DFT results

r²SCAN run on Li4NH [I41/a] finished: ⁷Li nuclear quadrupole resonance frequency = 0.216 MHz, ⁷Li quadrupolar coupling constant = 0.388 MHz
r²SCAN run on Li3CsF4 [P-62c, No. 190] finished: ⁷Li nuclear quadrupole resonance frequency = 0.214 MHz, ⁷Li quadrupolar coupling constant = 0.429 MHz
r²SCAN run on SrLi4N2 [I4_1/amd, No. 141] finished: ⁷Li nuclear quadrupole resonance frequency = 0.367 MHz, ⁷Li quadrupolar coupling constant = 0.735 MHz
r²SCAN run on Mo3LiSe3 [P6_3/m, No. 176] finished: ⁷Li nuclear quadrupole resonance frequency = 0.093 MHz, ⁷Li quadrupolar coupling constant = 0.185 MHz
r²SCAN run on MoLiRb5O6 [P-42m, No. 111] finished: ⁷Li nuclear quadrupole resonance frequency = 0.406 MHz, ⁷Li quadrupolar coupling constant = 0.812 MHz
r²SCAN run on trigonal ZrLi2F6 finished: ⁷Li nuclear quadrupole resonance frequency = 0.010 MHz, ⁷Li quadrupolar coupling constant = 0.020 MHz
r²SCAN run on MoRa2Li2O6 [R-3m, No. 166] finished: ⁷Li nuclear quadrupole resonance frequency = 0.271 MHz, ⁷Li quadrupolar coupling constant = 0.543 MHz